Calculated properties

1. HfSiO$_{4}$ (space group I4$_{1}$/amd), P on the Si site (P$_{Si}$), total magnetic moment 1 μB for q = -2 and 0 μB for q = -3: hybrid DFT (HSE06) (remark: one charge is never the lowest (negative U); it has rearranged away from the named sites) transition level above valence band (-2/-3) 5.80 eV, transition level below conduction band (-2/-3) 1.44 eV
2. clean Si(001)-2×1, neutral In atom on Si's site, 2.36 nm² cell: r2SCAN+rVV10 (remark: includes a rearrangement of the surface) mean length of the In atom's bonds to the host (in the fourth atomic layer (under a dimer row)) 2.68 Å
3. perovskite LaLuO3, (001) film at -3% biaxial strain, space group P21/m, pseudocubic axes a ≤ b: PBEsol on r2SCAN+rVV10 geometries (remark: this method missed its lab check) optical permittivity along a 4.73, optical permittivity along b 4.54, optical permittivity along c 4.79
4. amorphous InGaZnO4, O atom (bonded to 2 In and 2 Zn; to 2 In and 1 Zn without the defect; 2.93 Å from the defect) at an O vacancy (charge +2; the missing O was bonded to 2 Ga and 1 Zn; nearest metals Ga at 2.1 Å, Zn at 2.2 Å, Ga at 2.6 Å, Zn at 3.0 Å and In at 3.2 Å): DFT (r2SCAN) (remark: such values missed their lab check; a learned potential made the glass) quadrupole coupling C_Q of ¹⁷O 2.31 MHz, field-gradient asymmetry η 0.36
5. elementary step cyclo[CCHCH(O)CHCHCH]* → cyclo[CCCH(O)CHCHCH]* + H* on the Ru(10$\bar{1}$5) surface: RPBE//rev-vdW-DF2 activation barrier from the adsorbed reactant 0.35 eV
6. β-Ga$_{2}$O$_{3}$:W (C2/m) with [W] = 3.2×10²¹ cm⁻³ (8.33% of the Ga sites), neutral dopant in a periodic supercell, site coordinated by 6 O, undoped r2SCAN lattice parameters, C$_{s}$ site symmetry, without SOC: TASK on r2SCAN geometries (remark: not checked against measurements) band velocity relative to the undoped band's (corrected for the array's band folding, conduction band, at the level that one electron per dopant would reach) 0.95, spectral weight kept by the unfolded band (conduction band, at the level that one electron per dopant would reach) 92 %, share of the band on W (conduction band, at the level that one electron per dopant would reach) 3.2 %, share of the band on the replaced atom before doping (conduction band, at the level that one electron per dopant would reach) 4.1 %
7. an extra Zn atom in hydrogenated amorphous silicon carbonitride (SiCN:H) with 39% H, charge 0, mean over cells: DD-PBE0 on r2SCAN geometries (remark: not checked against measurements; the glass is a bond-switching model) barrier to migrate 10 Å from its lowest site 2.29 eV
8. F⁻ formation from gaseous MoSF$_{3}$ by electron-induced ion-pair dissociation, leaving MoSF$_{2}$⁺: r2SCAN-D4//ωB97X-D3(BJ) (remark: not checked against measurements) thermochemical threshold energy at 0 K 10.37 eV
9. 2H-WSe2 (space group P63/mmc), Mn on W's site: hybrid DFT (HSE06) (remark: less sure for a partly filled d or f shell; a charge may not be stable; this method missed its lab check) transition level above valence band (-1/-2) 1.23 eV, transition level below conduction band (-1/-2) 0.28 eV
10. migration of the aluminum self-interstitial along the Σ3 (111) symmetric grain boundary ([1$\bar{1}$0] tilt axis) in CsCl-type IrAl: DFT-PBEsol (remark: not checked against measurements; the defect's lowest form includes an antisite, and might come apart) migration barrier (along [1-10]) 1.02 eV, migration barrier (along [11-2]) 1.02 eV, migration barrier in the easiest direction minus the bulk's 0.51 eV, migration barrier in the easiest direction minus the bulk's, plus the segregation energy -7.55 eV
11. reaction Ir(C2H4)2(acac)(g) + 47/4 O2(g) → Ir(s) + 9 CO2(g) + 15/2 H2O(g), acac: acetylacetonate: rev-vdW-DF2 (remark: this method missed its lab check, putting depositions too far uphill) electronic reaction energy -49.66 eV, reaction free energy with each gas at 1 bar (200 °C) -51.67 eV, reaction free energy with each gas at 1 bar (300 °C) -52.14 eV, reaction free energy with each gas at 1 bar (400 °C) -52.61 eV
12. uncovered (0001) face of cobalt, C atom (in CH3Al; bonded to 3 H and Al) of reacted AlMe3 (split into CH3Al (on Co) and 2 × CH3 (on Co)), adsorbate coverage of 1.19 per nm²: r2SCAN+rVV10 (remark: other products may be lower) bond length C-H 1.09 Å, bond length C-Al 1.95 Å, height above the adsorbate-free surface's top heavy atom 3.9 Å
13. bare, unpassivated (110) InP, Si atom (in C3H9Si; bonded to 3 C, and to P of the surface) of the adsorbed product of the step SiMe3(NMe2) → SiMe3* + NMe2*, adsorbate coverage of 0.68 per nm²: HSE06 ΔSCF on r2SCAN+rVV10 geometries (remark: its lab check passed, but had no case like this; the product may have lower forms) core-level Si 2p3/2 binding energy (from the vacuum level of the adsorbate-free surface, calibrated to one measured line) 105.14 eV
14. missing O atom near the interface of amorphous HfO$_{2}$ with amorphous In$_{3}$GaZn$_{2}$O$_{8}$, z = 5.5 Å into a-In$_{3}$GaZn$_{2}$O$_{8}$ (z = 0 at interface 2), bonding neighbors: 1 Ga, 1 In, 1 Zn, E$_{F}$ = 0 at the a-In$_{3}$GaZn$_{2}$O$_{8}$ VBM, O$_{2}$ molecules as chemical potential reference: hybrid DFT (HSE06) (remark: one site in one model; not checked against measurements) formation energy (charge +1) 1.06 eV, formation energy (charge 0) 3.29 eV
15. single Ti atom on suspended single-layer 1H-MoSe$_{2}$ with one V_Se in the top face, at the transition state for crossing the sheet: r2SCAN+rVV10 height above the sheet's mid-plane -0.56 Å, Bader charge of Ti 1.28 e, Hirshfeld moment of Ti 0.03 μB, net spin moment 0 μB, shortest Ti-Se distance 2.37 Å, shortest Ti-Mo distance 2.38 Å
16. dried a-SiO$_{2}$ with strained, exposed Si atoms and 1.4 free OH groups per nm², C atom (bonded to 3 H and N; one of 2 alike) of intact adsorbed 1,3-dimethylimidazol-2-ylidene, adsorbate coverage of 0.69 per nm²: HSE06 ΔSCF on r2SCAN+rVV10 geometries (remark: not checked against measurements; one small patch, and a learned potential made the glass; the surface is metastable, as it has a lower form) core-level C 1s binding-energy shift (relative to C bonded to 3 H and N in gaseous IMe) 0.59 eV
17. amorphous In-Ga-O with In:Ga = 3:1, O atom (bonded to 3 In; 3.61 Å from the defect) at an O vacancy holding one H (charge +1; as H on metal; the missing O was bonded to 3 In and 1 Ga; nearest metals In at 2.1 Å, In at 2.4 Å, In at 2.5 Å, Ga at 3.2 Å and Ga at 3.4 Å): DFT (r2SCAN) (remark: such values missed their lab check; a learned potential made the glass; includes a lasting rearrangement of the glass) quadrupole coupling C_Q of ¹⁷O 4.15 MHz, field-gradient asymmetry η 0.84
18. single Ru atom on freestanding 1T-PtSe$_{2}$ monolayer with two Se vacancies at nearest sites on opposite faces: RPBE on r2SCAN+rVV10 geometries (remark: not checked against measurements; leaving the opening costs more) barrier to pass through the sheet from where it lands 0.98 eV
19. an isolated pair of neutral O and Cs atoms, lowest electronic state found, relative to the separate atoms: scalar-relativistic PBE0 (remark: not checked against measurements) interaction energy (0.2 Å apart) 7987.3 eV, interaction energy (0.25 Å apart) 4920.1 eV, interaction energy (0.3 Å apart) 3251.1 eV, interaction energy (0.35 Å apart) 2267.1 eV, interaction energy (0.4 Å apart) 1625.8 eV, interaction energy (0.45 Å apart) 1179.5 eV
20. tetragonal (P42/nmc) HfO$_{2}$:Sc with Sc at a cation-site fraction of 6.25% and compensating V_O at an O-site fraction of 1.56%, in-plane lattice fixed to the polar phase's (111) plane at +1% biaxial strain, most stable orientation of this phase, one Hf$_{30}$Sc$_{2}$O$_{63}$ special quasirandom structure: DFT-PBEsol (remark: the same calculation in r2SCAN+rVV10 missed its lab check; the tetragonal cell is distorted, and is tetragonal only on average) mean static permittivity (at fixed strain) 31.6, static permittivity normal to the film (at fixed strain, with its fourfold axis at about 55° to the film's normal) 33.6, lowest principal static permittivity (at fixed strain) 21.2, middle principal static permittivity (at fixed strain) 35.2, highest principal static permittivity (at fixed strain) 38.5
21. reaction GaHBr$_{2}$(g) → GaHBr(g) + Br(g): ωB97M-V//ωB97X-D3(BJ) (remark: not checked against measurements) bond dissociation energy at 0 K 3.64 eV
22. As2Se3 (space group C2/m), Na on As's site, on the 4i site with 3 Se neighbours at a mean 2.47 Å: DD-RSH-CAM distance from the Na atom to its nearest neighbour, Se (charge 0) 2.92 Å, displacement of the Na atom from the lattice site (charge 0) 0.58 Å, distance from the Na atom to its nearest neighbour, Se (charge -2) 2.90 Å, displacement of the Na atom from the lattice site (charge -2) 0.61 Å
23. amorphous In-Zn-O with In:Zn = 1:3, In atom (neighbours O at 2.04, 2.11, 2.13, 2.14 and 2.44 Å; nearest metal Zn at 3.06 Å; 2.52 Å from the defect) at an O vacancy (charge +1; the missing O was bonded to 2 In and 2 Zn; nearest metals In at 2.0 Å, Zn at 2.4 Å, In at 2.5 Å, Zn at 2.7 Å and Zn at 2.8 Å): LAK on r2SCAN geometries (remark: not checked against measurements; a learned potential made the glass; it may ionize in a larger cell; the isotropic part lacks core polarization; this form is never the stable one in HSE06) isotropic ¹¹⁵In hyperfine coupling 138 MHz, principal ¹¹⁵In hyperfine value (smallest in size) 131 MHz, principal ¹¹⁵In hyperfine value (middle in size) 132 MHz, principal ¹¹⁵In hyperfine value (largest in size) 150 MHz
24. pristine (100) surface of TiN, reaction MoCl5 → MoCl4* + Cl* at a full inhibitor layer of benzotriazole (bound by benzotriazole → C6H4N3* + ½ H2; 5.0 per nm²), 1.78 nm² slab cell, gas phase at 10 Pa: transition-state theory on r2SCAN+rVV10 (remark: not checked against measurements; from a constrained structure, not a true saddle; with estimated vibrations) log10 of the reaction probability per collision (400 °C) -31.8